Relaxed structures from a DFT study of the aqueous cleavage of the Al-Sb bond of Al(OH)2(H2O)-SbH2 (a cluster model of AlSb) by water; 3 further explicit waters, hydrolysis

They can include metastable forms and fragments. Learned potentials proposed many of the starting structures.

An intermediate (1 Al, 14 H, 7 O and 1 Sb atoms, singlet), relaxed in B3LYP-D4 in a continuum of water:
23
pbc="F F F"
O -0.431 -0.278 -1.67
Al -0.592 0.752 0.038
O -1.477 2.159 -0.653
O -1.973 -0.321 0.54
Sb 3.307 -0.692 -1.832
O -0.985 -2.408 1.763
O -0.46 1.669 1.826
O 0.678 -0.525 0.867
O 1.071 1.667 -0.51
H -0.967 -1.088 -1.693
H -2.439 2.097 -0.595
H 0.301 1.446 2.387
H -2.742 0.135 0.905
H 2.942 -1.76 -0.513
H 1.994 -1.385 -2.733
H 1.447 -0.818 0.333
H -1.549 -1.704 1.321
H -0.505 2.639 1.795
H -1.057 -3.193 1.199
H 0.24 -1.345 1.228
H 0.476 -0.539 -1.953
H 0.912 2.393 -1.136
H 1.808 1.103 -0.914
